Simulation summary

formula	space group	case	method	remark	result
aluminum-doped Hf$_{0.5}$Zr$_{0.5}$O$_2$, antipolar orthorhombic phase (Pbca), 6.25% of cation sites doped, 1.56% of oxygen sites vacant as compensation	-	polar-phase (001) in-plane lattice, ε$_∥$ = +3%, this phase in its lowest-energy epitaxial orientation, single quasirandom Hf$_{15}$Zr$_{15}$Al$_2$O$_{63}$ supercell	DFT (LDA)	not checked against measurements	shortest edge of the pseudocubic cell 4.830 Å; middle edge of the pseudocubic cell 5.127 Å; longest edge of the pseudocubic cell 5.334 Å
Si0.5Ge0.5(100)-(2×1), with one H on each dimer atom	-	etch step (*Ge)2(*SiH)GeH + HF(g) → (*Ge)2(*SiH)GeF + H2(g) (HF replacing H), 1.22 nm² cell	HSE06-D3(BJ)//r2SCAN+rVV10	not checked against measurements; one random arrangement of the alloy	adsorption energy before reaction (negative if bound) -0.19 eV; reaction energy (from the separated reactants to the separated products) -0.21 eV; reaction energy (from the separated reactants to the adsorbed products, before desorption) -0.29 eV; desorption energy of the gaseous product 0.08 eV
a-In-Zn-O (cation ratio In:Zn = 1:1)	-	O atom (bonded to 3 In and 1 Zn; 2.76 Å from the defect) at interstitial H (charge +1; as a hydroxyl; nearest metals In at 2.5 Å, In at 2.6 Å, In at 2.9 Å, In at 3.2 Å and Zn at 3.2 Å)	DFT-r2SCAN	such values missed their lab check; a learned potential made the glass; includes a lasting rearrangement of the glass	quadrupole coupling C_Q of ¹⁷O 1.58 MHz; field-gradient asymmetry η 0.57
cubic Ni$_3$Si	Pm$\bar{3}$m, #221	interstitial Si (Si$_{i}$)	DFT-r2SCAN	not checked against measurements; its lowest form is Si on Ni's site plus Ni interstitial; uses lower magnetic states in which it wasn't relaxed	migration volume 1.0 Å³; Vineyard attempt frequency 2.3 THz; magnitude of the saddle's imaginary frequency 1.8 THz
InGaZnO$_4$ with an amorphous structure	-	O atom (bonded to 1 In, 1 Ga and 1 Zn; 2.91 Å from the defect) at an O vacancy holding two H (charge 0; as two H on metals; the missing O was bonded to 1 Ga and 2 Zn; nearest metals Zn at 1.5 Å, Zn at 2.7 Å, Zn at 2.8 Å, Zn at 3.5 Å and Ga at 3.5 Å)	DFT-r2SCAN	such values missed their lab check; a learned potential made the glass; the structure isn't a minimum in HSE06; includes a lasting rearrangement of the glass	quadrupole coupling C_Q of ¹⁷O 5.16 MHz; field-gradient asymmetry η 0.21
c-[CCHCHCHCH] adsorbed on Mo$_3$Si(110) with Si termination	-	-	rev-vdW-DF2	this method missed its lab check	formation energy (against CH4(g) and H2(g)) 5.27 eV
wurtzite GaN with In on 4.17% of the cation sites	-	stress-free, one quasi-random Ga46In2N48 cell	DFT-r2SCAN	not checked against measurements	static permittivity perpendicular to c (at fixed strain) 9.75; static permittivity along c (at fixed strain) 10.79
CHCHCHCHCH adsorbed on the Si-terminated NiSi$_2$(111) surface	-	-	RPBE//rev-vdW-DF2	the same calculation in rev-vdW-DF2 missed its lab check	formation energy (against CH4(g) and H2(g)) 7.04 eV
γ′-Ni$_4$N	-	-	r2SCAN+rVV10//rev-vdW-DF2	not checked against measurements	harmonic free energy of formation at 200 °C (from solid Ni and N2 gas at 1 bar) 0.102 eV/atom; harmonic free energy of formation at 300 °C (from solid Ni and N2 gas at 1 bar) 0.112 eV/atom; harmonic free energy of formation at 400 °C (from solid Ni and N2 gas at 1 bar) 0.121 eV/atom
CH4 adsorbed on fluorinated rutile TiO2(110), with 5.2 terminal F and 5.2 bridging F per nm²	-	coverage 0.87 per nm², intact	HSE06-D3//r2SCAN+rVV10	not checked against measurements; depends on the slab's thickness; the surface is metastable, as it has a lower form	adsorption energy (negative if bound) -0.17 eV
perovskite-type SrTiO$_3$ co-doped on the Ti sublattice with 1 Y and 1 Nb per 8 formula units	-	lowest in energy of the arrangements tried, cell shape and volume relaxed, space group P1	r2SCAN+rVV10	not checked against measurements	share of O in the valence band edge 0.96; share of Ti in the conduction band edge 0.72; share of Nb in the conduction band edge 0.17; share of O in the conduction band edge 0.09
F adsorbed on Si(100)-(2×1):H, one H per dimer atom	-	0.85 adsorbates per nm²	r2SCAN+rVV10	a bond of the surface opens	vacuum level shift on adsorption 0.07 eV; magnitude of the adsorbate's Hirshfeld spin moment 0.01 μB
bare Rh(111)	-	Cl atom (bonded to 3 Rh of the surface) of reacted AlCl3 (split into AlCl2 (on Rh) and Cl (on Rh)), coverage 1.01 per nm²	r2SCAN ΔSCF on r2SCAN+rVV10 geometries	not checked against measurements; other products may be lower	core-level Cl 2p3/2 binding-energy shift (relative to Cl bonded to Al in gaseous AlCl3, after adding the adsorbate-free surface's work function) -2.56 eV; initial-state part of the Cl 2p3/2 shift (relative to Cl bonded to Al in gaseous AlCl3, after adding the adsorbate-free surface's work function) 1.20 eV; final-state (screening) part of the Cl 2p3/2 shift (relative to Cl bonded to Al in gaseous AlCl3, after adding the adsorbate-free surface's work function) -3.76 eV
second transition state in the aqueous cleavage of the Mo-O bond of MoO2(OH)-OMoO2OH (a cluster model of MoO3) by NH2OH (by its O)	-	3 further explicit waters, etchant at 1 mol/L, a path on which the metal first binds the new group; at this point: Mo-O breaks and H transfer	B3LYP-D4/C-PCM	-	Mo-O distance (bond to the leaving group) 3.074 Å; magnitude of the imaginary frequency 73 cm-1
zinc-blende GaSb	F$\bar{4}$3m, #216	substitutional W impurity at the Ga site (W$_{Ga}$), chemical potentials referenced to the elemental phases	r2SCAN+rVV10 with HSE06 band edges	an unsure finite-size correction; not checked against measurements	formation energy with Fermi level in mid gap 3.96 eV; most stable charge with Fermi level in mid gap 1 e
a-Ga-Zn-O (cation ratio Ga:Zn = 1:5)	-	O atom (bonded to 1 Ga and 3 Zn; 3.40 Å from the defect) at an O vacancy holding two H (charge +2; as one H on metal and a hydroxyl; the missing O was bonded to 4 Zn; nearest metals Zn at 2.1 Å, Zn at 2.2 Å, Zn at 2.3 Å, Zn at 2.8 Å and Zn at 3.7 Å)	DFT-r2SCAN	such values missed their lab check; a learned potential made the glass	quadrupole coupling C_Q of ¹⁷O -1.47 MHz; field-gradient asymmetry η 0.81
single Ti atom on S-deficient freestanding monolayer GaS, one S atom removed from the top surface	-	at the site where it settles coming from above	r2SCAN+rVV10	-	Bader charge of Ti 1.13 e; Hirshfeld moment of Ti 1.70 μB; net spin moment 2 μB; shortest Ti-S distance 2.54 Å; shortest Ti-Ga distance 2.55 Å
the gas-phase ligand exchange MoI4 + Al(CH3)2Cl → MoClI3 + Al(CH3)2I	-	-	ωB97X-D3(BJ)	-	reaction entropy at 298 K and 1 bar 17.1 J/(mol K); zero-point contribution to the reaction enthalpy 0.2 kJ/mol
zinc-blende GaAs	-	Ga-vacancy-assisted migration of Ga-site Y, path: the lowest for long-range travel, charge -3	DFT-r2SCAN	this method missed its lab check	migration barrier at a hydrostatic volume change of -1.5% 2.326 eV; migration barrier at a hydrostatic volume change of +1.5% 2.314 eV; migration barrier at -2% biaxial strain in the (001) plane in the most favourable orientation 2.263 eV; migration barrier at +2% biaxial strain in the (001) plane in the most favourable orientation 2.219 eV; migration barrier at -1% strain under uniaxial stress along [110] in the most favourable orientation 2.306 eV; migration barrier at +1% strain under uniaxial stress along [110] in the most favourable orientation 2.301 eV
β-Si$_3$N$_4$(0001) with 6.0 OH/nm² and 6.0 NH/nm²	-	reaction N-H* + butanal → N-(butanal·H)*, 1.50 nm² slab cell, gas phase at 10 Pa	transition-state theory on HSE06-D3(BJ)//r2SCAN+rVV10	r2SCAN+rVV10 missed its lab check on sticking probabilities; a lower path may exist; the product can fall back, so it assumes a further step that takes 1 s; the slab has a lower form; with estimated vibrations	log10 of the net rate per site in s⁻¹, ignoring competing reactions (150 °C) -25.3; log10 of the net rate per site in s⁻¹, ignoring competing reactions (250 °C) -23.3; log10 of the net rate per site in s⁻¹, ignoring competing reactions (350 °C) -21.9; log10 of the net rate per site in s⁻¹, ignoring competing reactions (450 °C) -20.8
bare Cu(111)	-	surface Cu atom (bonded to 9 Cu, and to Ru of the adsorbate; level with the adsorbate-free surface's top heavy atom) beside the adsorbed product of the step RuO4 → RuO3* + O*, coverage 1.14 per nm²	r2SCAN+rVV10	the product may have lower forms	shortest bond length Cu-Cu 2.42 Å; longest bond length Cu-Cu 2.65 Å; bond length Cu-Ru (to the adsorbate) 2.50 Å
thermal ALD cycle Rh(CH$_2$CHCH$_2$)(CO)$_2$ → purge → AlH(CH$_3$)$_2$ → purge for RhAl on the Al/Rh-terminated (110) surface of RhAl	-	doses: 10 Pa for 2 s then 100 Pa for 10 s, with 5 s purges	a mean-field microkinetic model on rev-vdW-DF2 (worse than guessing on published processes)	this model missed its lab check; the model has no sink for the precursor's carbon, so any that stays limits growth; the cycles deposit an excess of the co-reactant's metal, with solid C favoured; the co-reactant alone keeps depositing its own metal	net Al growth per cycle (300 °C) 30 atoms/nm²; net Rh growth per cycle (300 °C) 0.026 atoms/nm²
dissociative ionization of gaseous TeCl(NCO) into Te(NCO) + Cl⁺ + 2 e⁻ by electron impact	-	-	PBE0-D3(BJ)//ωB97X-D3(BJ)	not checked against measurements	thermochemical threshold energy at 0 K 15.55 eV
gas-phase reaction Ga(OtBu)3 + H2S → Ga(OtBu)2(SH) + tBuOH	-	-	transition-state theory on PBE0-D3(BJ)	not checked against measurements; the reactants first form a complex; the barrier from the reactants' complex may be much higher	log10 of the rate per molecule in s⁻¹ under 100 Pa of the co-reactant (200 °C) 5.5; log10 of the rate per molecule in s⁻¹ under 100 Pa of the co-reactant (300 °C) 4.9; log10 of the rate per molecule in s⁻¹ under 100 Pa of the co-reactant (400 °C) 4.5